Calculated properties

[DFT-PBEsol] GaAlBN3 in Imm2: εs = 11.9
[MS-PBEl] LaAuAl in C2/m (remark: doubtful: it includes the strain energy of another functional's geometry): E_form = -0.73 eV/atom
[BEEF-vdW] Ta5NbC4 in P4/m: electronic DOS in a window of about ±0.2 eV centered on the Fermi energy = 0.432 states/eV per atom
[DFT-r2SCAN] Na₂LaBiTeS₃ in Pm, -0.5% strain applied along the [001] axis: calculated smallest valence-to-conduction band gap at the same k-point = 2.353 eV
[EAM (force field)] Ta₃Mo₂ in R-3m (remark: without LO-TO splitting): highest optical phonon frequency at Γ = 219 cm^-1
[DFT-PBEsol] LaCoSi₂ in Cmcm (remark: without LO-TO splitting): highest optical phonon frequency at Γ = 395 cm^-1
[DFT-r2SCAN] KCuSe in Cmcm (remark: without LO-TO splitting): highest optical phonon frequency at Γ = 328 cm^-1
[DFT-PBEsol] Li₂PbGeSe₄ in I-42m: Debye temperature derived from elastic moduli = 209.0 K